Calculated properties

1. p(2×1)-O/Mo(110) (0.5 ML, threefold hollow), Ga atom (in C2H6Ga; bonded to 2 C, and to 2 O of the surface) of reacted GaMe3 (split into C2H6Ga (on O) and CH3 (on Mo)), 0.89 nm⁻² coverage: RPBE ΔSCF on r²SCAN+rVV10 geometries (remark: not checked against measurements; other products may be lower) core-level Ga 2p3/2 binding-energy shift (relative to Ga bonded to 3 C in gaseous GaMe3, after adding the adsorbate-free surface's work function) -0.73 eV
2. isolated slab with 6 metal-atom layers built from bulk ferroelectric Pca21 HfO2 in the (001) orientation, P along c, 1 F⁻ adsorbed on the P+ surface and 1 F substituting for O on the P− surface per 26 Å²: r²SCAN+rVV10 (remark: not checked against measurements) surface energy σ (mean of both faces, relative to the crystal and free HF and H2O at 0 K) 1.37 J m⁻², relative energy (references: monoclinic P21/c bulk, free HF and free H2O, 0 K) 419.4 meV per cation, parent-crystal ΔE vs. bulk monoclinic (P21/c) 44.8 meV per cation, vacuum-level shift on going from the negatively to the positively polarised face -0.99 eV
3. reaction RuH2(PF3)4(g) + 4 N2O(g) → Ru(s) + 4 POF3(g) + H2(g) + 4 N2(g): CCSD(T) with measured sublimation enthalpies 298 K reaction enthalpy -13.73 eV
4. F_O defect in a-In-Ga-Zn-O with a cation ratio of In:Ga:Zn = 2:2:1, threefold O site in the pristine host with Ga at 1.79 Å and In at 2.10 and 2.12 Å, E_F = E_C, ½F2 and ½O2 as references: HSE (remark: a learned potential made the glass; not checked against measurements; one site in one model) formation energy of the defect in the +1 charge state -0.55 eV, formation energy of the defect in the -1 charge state 0.68 eV
5. β-Si3N4(0001) with 6.0 NH2 and 6.0 NH per nm², N atom (in H7HfIN3Si; bonded to H, Si and Hf) of the adsorbed product of the step Hf-N-H* + SiH2I2 → Hf-N-SiH2I* + HI (earlier: HfCl4 binds at N-H and loses Cl as HCl, then NH3 replaces the grafted group's Cl with NH2, releasing HCl (three times)), coverage 0.67 per nm²: r²SCAN on r²SCAN+rVV10 geometries (remark: the product may have lower forms) net Bader charge of the nitrogen atom in the ground state -1.76 e, Q_Bader of N (final state, incl. core-hole charge) -1.46 e, adsorbate's uptake of Bader electrons in response to core ionisation (overstates the charge transfer) 0.17
6. methylated amorphous SiO2 (a model of SiOCH), with 2.8 Si-CH3 and 1.4 OH per nm², reaction O-H* + MoO2Cl2 → O-MoO2Cl* + HCl at a full inhibitor layer of trimethoxy(propyl)silane (bound by Si(nPr)(OMe)3 + H* → SiC5H13O2* + CH4O; 0.7 per nm²), 1.45 nm² cell: rev-vdW-DF2//r²SCAN+rVV10 (remark: not checked against measurements; one patch of a glass that a learned potential made; the slab may have a lower form) transition-state level, with the zero of energy at the separated reactants 0.70 eV, activation barrier relative to the adsorbed state 1.13 eV, E(adsorbed products) − E(separated reactants) 0.05 eV, reaction energy from the separated reactants to the separated products 0.41 eV
7. acetylacetonate release IrO(acac)* → IrO* + acac* on iridium (211), acac: acetylacetonate: harmonic transition-state theory on RPBE//rev-vdW-DF2 (remark: the barrier may be too low, as DFT didn't follow the whole path) decadic logarithm of the forward rate coefficient in s⁻¹ at 200 °C 8.9, decadic logarithm of the forward rate coefficient in s⁻¹ at 300 °C 9.5, decadic logarithm of the forward rate coefficient in s⁻¹ at 400 °C 10.0, log10 of the reverse rate constant in s⁻¹ at 300 °C, per site at unit coverages -0.2
8. tausonite (O3SrTi), nickel on the titanium site (NiTi), using elemental reference phases for the atomic chemical potentials: r²SCAN with HSE06 band edges (remark: not checked against measurements) ΔH_f (E_F = E_VBM + E_g/2) 7.58 eV, preferred defect charge q with the electron chemical potential at mid-gap -2 e
9. GaSb [F-43m, #216], 1/6[11-2](111) slip, glide set, 3% compressive strain normal to the slip plane, including the work done against the constant normal stress: r²SCAN (remark: not checked against measurements) γ_us (normal relaxation only) 1234 mJ/m², fractional slip displacement at the energy maximum, relaxed only along the plane normal 0.5, τ_max (relaxed only along the normal) 16.33 GPa, generalized stacking fault energy (GSFE) at the end of the slip path, relaxed only normal to the fault plane 65.3 mJ/m²
10. bare W(110), reaction Hf(NMe2)4 → Hf(NMe2)3* + NMe2* (Hf(NMe2)4 = tetrakis(dimethylamido)hafnium) at a full inhibitor layer of butylamine (bound by BuNH2 → C4H10N* + ½ H2; 6.1 per nm²), 1.48 nm² cell, gas at 10 Pa: transition-state theory on optB88-vdW//r²SCAN+rVV10 (remark: not checked against measurements; a surface atom is drawn up, over an unknown barrier; from a constrained structure, not a true saddle; with estimated vibrations) log10 of the first-order rate constant for reaction of the adsorbed species, in s⁻¹, at 250 °C -83.2
11. AlN (wurtzite), Y content 8.33% of cation sites, (0001)-oriented film at -3% biaxial strain, single Al44Y4N48 special quasirandom structure, monodomain: DFT-LDA (remark: the same calculation in r2SCAN+rVV10 missed its lab check) d33,f (clamped film, out-of-plane) 3.20 pm/V
12. Pd solute at the Cu(111)∥bcc-Ta(110) CSL interface, 0.78 nm² of interface per solute atom, supercell with 14:10 surface cells, rotation angle 10.2°, in-plane strains in Ta of 3.1% and -2.7%: RPBE (remark: the same calculation in r2SCAN missed its lab check; an idealized interface, with no sites tried inside the Ta; the conductor would break within itself first) Rice-Wang change in cleavage work per impurity atom (negative when embrittling), impurity left on the Cu side of the cleaved interface 0.28 eV
13. Ge monolayer on Si(001)-(2×1), bare except at the reaction site, reaction GeH3* → GeH2* + H* (decomposition of an adsorbed fragment; the group's H moves to a surface Ge atom that is three or more bonds from its site, and its Ge atom bonds to a surface Ge atom that is two bonds from its site) at the two atoms of one dimer (Ge-GeH3 and Ge-H), 2.36 nm² surface cell: r²SCAN+rVV10 (remark: this method missed its lab check on barriers; a state with two lone dangling bonds may have a lower, spin-polarized form) forward activation energy 1.17 eV, reverse reaction barrier 1.26 eV
14. amorphous In-Ga-Zn oxide (In:Ga:Zn = 1:2:1), O atom (bonded to 1 In and 2 Ga; to 1 In, 2 Ga and 1 Zn without the defect; 2.88 Å from the defect) at an O vacancy (charge +2; the missing O was bonded to 1 In, 2 Ga and 1 Zn; nearest metals Ga at 2.4 Å, Zn at 2.5 Å, In at 2.5 Å, Ga at 2.8 Å and Ga at 3.6 Å): r²SCAN (remark: not checked against measurements; a learned potential made the glass; without the cell's charged background, about 0.2 eV higher per unit of positive charge; with the core hole its sign may differ) O 1s binding energy shift without final-state effects, relative to the O average in the defect-free film 0.02 eV, change in the atom's initial-state O 1s binding energy on introducing the defect -0.13 eV
15. a-InGaZnO (In:Ga:Zn = 2:1:2), O atom (neighbours Ga at 1.82 Å (which has 4 O), Zn at 2.01 Å (4 O), In at 2.08 Å (4 O); 2.77 Å from the defect) at an O vacancy (charge +2; the missing O was bonded to 1 Ga and 3 Zn; nearest metals Ga at 2.1 Å, Zn at 2.2 Å, Zn at 2.3 Å, Zn at 2.7 Å and Zn at 3.2 Å): HSE06 on r²SCAN geometries (remark: such values missed their lab check; a learned potential made the glass; includes a lasting rearrangement of the glass) C_Q (e²qQ/h) of ¹⁷O 5.44 MHz, electric-field-gradient (EFG) asymmetry η 0.83
16. single O vacancy near where noncrystalline Al2O3 meets the (11-20) face of ZnO, 0.5 Å into the amorphous Al2O3 from interface 1, total charge +2, reaction: H in the O vacancy + H on a nearby anion → the vacancy + H2: HISS (remark: one path at one site in one model; not checked against measurements) E_a,fwd 0.88 eV
17. hydroxylated α-Al2O3(0001) with a bridging OH density of 15.3 nm⁻², band of the symmetric Si-Cl stretch of Cl bonded to Si (mixed with the motion of the slab's own bonds; skeletal bend at Si bonded to three Cl and O; one mode per cell) at the reacting site after the step O-H* + SiCl4 → O-SiCl3* + HCl, cell area 1.4 nm²: r²SCAN+rVV10 (remark: not checked against measurements; the product may have lower forms; less sure, as it couples to atoms that were held) surface-normal component of the infrared intensity per cell 31 km/mol
18. lone calcium adatom on suspended monolayer graphene with a subnanometre one-ring pore (six C atoms removed) whose 6 edge atoms are each capped by one hydrogen atom: rev-vdW-DF2 on r²SCAN+rVV10 geometries (remark: not checked against measurements) energy barrier for passing through the monolayer from the landing site 1.51 eV
19. substitutional Cl on the Ni site at the Σ5(310)[001] symmetric tilt grain boundary of CsCl-type NiAl, segregant areal density 1.29 nm^-2: r²SCAN (remark: not checked against measurements) lowest segregation energy relative to the same kind of site in bulk NiAl (negative if bound) -2.00 eV
20. GaInO4Zn [R3m, #160], lithium interstitial (Li_i): r²SCAN with HSE06 band edges (remark: a lower state may be missing) q_max (stable charge states) 1 e, lowest stable charge state q 0.00 e
21. adsorbate-free Si(001)-(2x1), band of the rock of GeH3 bonded to Si (mixed with the motion of the slab's own bonds; 2 modes per cell) at the reacting site after the step GeH4(g) → GeH3* + H* (at the two atoms of one dimer (bare Si and bare Si)), cell area 2.4 nm²: GGA-PBEsol (remark: not checked against measurements; the product may have lower forms; rough, from few k-points) absolute IR intensity A per cell (E ∥ surface, both directions summed) 15 km/mol
22. clean C54-TiSi2(001), C atom (bonded to 2 H, C and S) of intact adsorbed BuSH, 0.64 nm⁻² coverage: RPBE ΔSCF on r²SCAN+rVV10 geometries (remark: not checked against measurements; the thin slab distorts; the surface is metastable, as it has a lower form) core-level C 1s binding-energy shift (relative to C bonded to 2 H, C and S in gaseous BuSH, after adding the adsorbate-free surface's work function) -1.88 eV
23. β-Ga2O3, vacancy on the oxygen sublattice paired with fluorine on the oxygen site (VO–FO), minimum-energy configuration at every charge state: HSE (remark: not checked against measurements) minimum principal component of the elastic dipole tensor, charge state +1, Fermi level at the valence band maximum (positive for expansion) -9.0 eV, second-largest principal value of the elastic dipole tensor P_ij at q = +1 with the Fermi level at the valence band edge (positive sign for expansion) -0.4 eV, P_max(q = +1, E_F = E_VBM), largest eigenvalue of the elastic dipole tensor (positive = expansion) 2.4 eV
24. Al3Li [Pm-3m, #221], oxygen interstitial (O_i): PBEsol + defect scattering theory (remark: not checked against measurements) dilute-limit defect resistivity per at.% 6.98 μΩ cm per at.%